Simulation summary

When B at infinite dilution in Ta₃C (#166) is calculated with r²SCAN, the heat of solution of B on C's site is -1.48 eV, the heat of solution of B on C's site at saturation is 0.38 eV and the change of volume by one atom of B on C's site is 1.6 Å³.